MACE-MPA-0 (machine-learned potential) gives ZnTe (P6_3/mmc) a formation energy of -0.19 eV per atom. Measurements on ZnTe (F-43m) find a formation enthalpy of -30 kcal/mol (298 K).
LDA predicts that Sc2Ba2O5 (P2_1/c) (remark: doubtful: it includes the strain energy of another functional's geometry) has a formation energy of -3.27 eV per atom.
SCAN+rVV10 gives Cr2NbTe6 (P-31m) (remark: not the ground state; doubtful: it includes the strain energy of another functional's geometry) a formation energy of -0.31 eV per atom.
r2SCAN+rVV10 predicts that OsN3O3Br (P6_3mc) (remark: doubtful: it includes the strain energy of another functional's geometry) has a formation energy of -0.08 eV per atom.
PET-MAD-S 1.6 (machine-learned potential) gives Na2AgPS4 (I-4) a formation energy of -0.81 eV per atom.
rev-vdW-DF2 gives PtW3S6Se2 (P3m1) a formation energy of -0.50 eV per atom.
PBEsol predicts that Cu6MnCr (P4/mmm) (remark: not the ground state) has a formation energy of 0.23 eV per atom.
vdW-DF3-opt2 predicts that Pt2TaMg (Fm-3m) has a formation energy of -0.61 eV per atom.
PBEsol predicts that MgLaCa (I4mm) has a formation energy of -0.01 eV per atom.
vdW-DF2 gives Ta6PbC3Ge4 (R3m) (remark: doubtful: it includes the strain energy of another functional's geometry) a formation energy of 0.50 eV per atom.
SevenNet-0 (machine-learned potential) gives Ga2GeO5 (C2/c) a formation energy of -1.73 eV per atom.
PBEsol gives GaAl3Sr2Se8 (Pm) a formation energy of -1.20 eV per atom.
HSE06 gives Hf4CN3 (Cmmm) (remark: doubtful: it includes the strain energy of another functional's geometry) a formation energy of -1.75 eV per atom.
BEEF-vdW gives SnHgCu4 (C2/m) (remark: doubtful: it includes the strain energy of another functional's geometry) a formation energy of 0.18 eV per atom.
PET-OMat-S (machine-learned potential) predicts that CaBa2NAs (P4/mmm) has a formation energy of -0.78 eV per atom.
SCAN gives NbAuGa (P63/mmc) a formation energy of -0.35 eV per atom.
BEEF-vdW predicts that V2CrS4 (P-1) (remark: doubtful: it includes the strain energy of another functional's geometry) has a formation energy of -0.91 eV per atom.
SevenNet-l3i5 (machine-learned potential) gives Ga4CO4 (Cmc2_1) a formation energy of -1.33 eV per atom.
PBEsol predicts that MgCa4SrO6 (C2/m) has a formation energy of -2.91 eV per atom.
PBEsol+D3(BJ) predicts that InGaSe2 (P3m1) (remark: doubtful: it includes the strain energy of another functional's geometry) has a formation energy of -0.44 eV per atom.
AM05 gives Co4SiGe (Pmn2_1) (remark: doubtful: it includes the strain energy of another functional's geometry) a formation energy of -0.39 eV per atom.
AM05 predicts that AlZnRhIr (P-43m) (remark: doubtful: it includes the strain energy of another functional's geometry) has a formation energy of -0.68 eV per atom.
WC predicts that RhNiP (P4/nmm) (remark: doubtful: it includes the strain energy of another functional's geometry) has a formation energy of -0.70 eV per atom.
r2SCAN+SOC predicts that Al4BP5 (R3m) has a formation energy of -0.52 eV per atom.